DFT-r2SCAN run on Cu in Fm-3m, Ta-C pair (Ta on Cu's site and interstitial C), 108-site supercell (remark: not checked against measurements; only an order of magnitude, with no vibrational entropy) finished: log10 of the equilibrium pairing constant (the pairs' concentration over the product of the lone atoms', all per host atom, in dilute solution at 100 °C) = 13.1, log10 of the equilibrium pairing constant (the pairs' concentration over the product of the lone atoms', all per host atom, in dilute solution at 400 °C) = 7.6